compound	case	functional	remark	result
NH2/NH-terminated β-Si3N4(0001) (6.0 and 6.0 nm⁻², respectively)	etch step (*N)2SiF2 + H(g) → (*N)SiF2• + *NH (H• breaking the Si-N back bond, from the N side; once the site has reacted with 1 HF; the site also has a dative bond to *NH2), 1.50 nm² supercell	HSE06-D3(BJ)//r2SCAN+rVV10	this method missed its lab check on barriers; semilocal DFT tends to lower or remove radicals' barriers	activation energy from the adsorbed state 0.61 eV; effective barrier, defined as the largest rise from any state to a later state 0.61 eV
(0001) surface of fluorinated α-Al2O3, 10.2 F atoms/nm²	ligand transfer F* + SiCl(CH3)3 → Cl* + SiF(CH3)3, which hands Cl to a top Al atom (originally bonded to 2 O and 2 F), 1.37 nm² supercell	RPBE//r2SCAN+rVV10	r2SCAN+rVV10 missed its lab check on barriers; the starting site has a lower form	activation energy from the adsorbed state 0.47 eV; transition-state energy relative to the separated reactants 0.64 eV; reverse activation barrier relative to the adsorbed products 0.56 eV
Ge(111), with one H on each top Ge atom	etch step (*Ge)SiHCl2 + HF(g) → *GeH + SiHCl2F(g) (HF breaking the last Si-Ge back bond), 1.25 nm² cell	r2SCAN+rVV10	this method missed its lab check on barriers	activation energy from the adsorbed state 1.47 eV; transition-state energy relative to the separated reactants 1.24 eV; E_a,rev (from adsorbed products) 2.44 eV
GaAs (110) slab with every top Ga bonded to one OH and every top As to one H	etch step *Ga + *OH + HF(g) + NH3(g) → *Ga-F + H2O(g) + NH3(g) (HF turning OH into H2O, with NH3 as the proton's relay), 1.35 nm² supercell	RPBE//r2SCAN+rVV10	not checked against measurements; a lower path may exist; the surface is metastable, as it has a lower form	activation energy from the adsorbed state 0.46 eV; transition-state energy relative to the separated reactants -0.23 eV; reverse activation barrier relative to the adsorbed products 0.37 eV; overall barrier including desorption (largest rise from any state to a later one) 0.46 eV